Calculated properties

* CH₃O on Mo(321) precovered with 1.2 ethylbenzene molecules per nm², 1.67 nm² cell, PhEt: ethylbenzene: optB88-vdW//rev-vdW-DF2 (remark: the same calculation in rev-vdW-DF2 missed its lab check on clean surfaces; the clean surface's cell may differ in width) adsorption energy relative to that on the clean surface (positive = destabilized) 0.00 eV
* NH₂ adsorbed at Ru(0001) with 3.1 nm⁻² of pre-adsorbed Me-amd, 1.59 nm² cell, Me-amd: N,N'-dimethylacetamidinate: RPBE//rev-vdW-DF2 (remark: the same calculation in rev-vdW-DF2 missed its lab check on clean surfaces; the clean surface's cell may differ in width) adsorption energy relative to that on the clean surface (positive = destabilized) 0.46 eV
* AlH(CH₃)₂ adsorbate on Al/Ni-terminated NiAl(110) with a preadsorbed dmap density of 2.4 nm⁻², 1.64 nm² cell, dmap: 1-dimethylamino-2-propoxide: r2SCAN+rVV10//rev-vdW-DF2 (remark: the same calculation in rev-vdW-DF2 missed its lab check on clean surfaces; the layer rearranges into a higher form than its reference, and a lower one may exist; an adsorbed state may be short-lived; the layer has a lower arrangement that the search missed; the clean surface's cell may differ in width; it binds differently on the clean surface) adsorption energy relative to that on the clean surface (positive = destabilized) 0.04 eV
* Ir(C2H4)2(acac) adsorbed on Ir(111) precovered with 5.6 CO per nm², 1.61 nm² cell, acac: acetylacetonate: RPBE//rev-vdW-DF2 (remark: the same calculation in rev-vdW-DF2 missed its lab check on clean surfaces; it may split as it lands; it binds differently on the clean surface) adsorption energy relative to that on the clean surface (positive = destabilized) 1.97 eV
* AlCl3 adsorbed on Al/Ir-terminated IrAl(110) precovered with 9.8 F per nm², 1.02 nm² cell: rev-vdW-DF2 (remark: this method missed its lab check on clean surfaces; the surface itself rearranges; the layer rearranges into a lower form than its reference; an adsorbed state may be short-lived; it may split as it lands; the layer has a lower arrangement that the search missed; the search may have missed a lower arrangement of the layer; may include a further rebuilding of the surface; it binds differently on the clean surface) adsorption energy relative to that on the clean surface (positive = destabilized) -0.22 eV
* adsorbed Si₂Cl₆ on the Si-terminated CoSi₂(111) slab with a preadsorbed acac coverage of 3.4 nm⁻², 1.49 nm² cell, acac: acetylacetonate: optB88-vdW//rev-vdW-DF2 (remark: the same calculation in rev-vdW-DF2 missed its lab check on clean surfaces; the surface itself rearranges; the layer rearranges into a lower form than its reference; the layer has a lower arrangement that the search missed; the clean surface's cell may differ in width) adsorption energy relative to that on the clean surface (positive = destabilized) 0.00 eV
* CH₃ adsorbed on a (211) rhodium surface already carrying 1.7 acetylacetonate groups per square nanometer, 1.78 nm² cell, acac: acetylacetonate: rev-vdW-DF2 (remark: this method missed its lab check on clean surfaces; the clean surface's cell may differ in width) adsorption energy relative to that on the clean surface (positive = destabilized) 0.01 eV
* SiH₃CH₃ on NiSi(111) (Ni/Si termination) precovered by 1,4-diisopropyl-1,4-diazabutadiene at 0.6 per nm², 1.54 nm² cell, iPr-dad: 1,4-diisopropyl-1,4-diazabutadiene: r2SCAN+rVV10//rev-vdW-DF2 (remark: the same calculation in rev-vdW-DF2 missed its lab check on clean surfaces; an adsorbed state may be short-lived; the clean surface's cell may differ in width) adsorption energy relative to that on the clean surface (positive = destabilized) 0.03 eV
* Co(acac)3 adsorbed on Co/Si-terminated CoSi(100) precovered with 5.1 Cl per nm², 1.56 nm² cell, acac: acetylacetonate: optB88-vdW//rev-vdW-DF2 (remark: the same calculation in rev-vdW-DF2 missed its lab check on clean surfaces; it binds differently on the clean surface) adsorption energy relative to that on the clean surface (positive = destabilized) 1.36 eV
* SiH₃SiH₂SiH₂ on the Si-terminated (101̄2) surface of NbSi₂ precovered with 9.1 Cl/nm², supercell area of 1.53 nm²: rev-vdW-DF2 (remark: this method missed its lab check on clean surfaces; the surface itself rearranges; the layer rearranges into a higher form than its reference, and a lower one may exist; an adsorbed state may be short-lived; the layer has a lower arrangement that the search missed; the search may have missed a lower arrangement of the layer; may include a further rebuilding of the surface) adsorption energy relative to that on the clean surface (positive = destabilized) 0.85 eV
* WCl6 adsorbed on Si-terminated tetragonal WSi2(112) precovered with 7.2 H per nm², 1.24 nm² cell: rev-vdW-DF2 (remark: this method missed its lab check on clean surfaces; the layer rearranges into a higher form than its reference, and a lower one may exist; a ligand has nearly left the adsorbed molecule; an adsorbed state may be short-lived) adsorption energy relative to that on the clean surface (positive = destabilized) 0.35 eV
* Al(CH3CH(CH2)CH3)3 adsorbed on Al/Sc-terminated Al3Sc(111) precovered with 2.5 (Cp) per nm², supercell area of 2.03 nm²: r2SCAN+rVV10//rev-vdW-DF2 (remark: the same calculation in rev-vdW-DF2 missed its lab check on clean surfaces; it binds differently on the clean surface) adsorption energy relative to that on the clean surface (positive = destabilized) 0.48 eV